Calculated properties

r2SCAN+rVV10 predicts that Cl/Ag(111) with 4.6 Cl atoms nm⁻² adsorbed on the originally clean surface (in-plane supercell area: 0.86 nm2) (remark: from a provisional projection) has an average Cl-Ag ICOHP for added Cl at an fcc hollow site bonded to 3 Ag of -0.94 eV and a mean ICOBI bond order of the Cl–Ag bonds of an fcc-site Cl adatom bonded to 3 Ag of 0.15.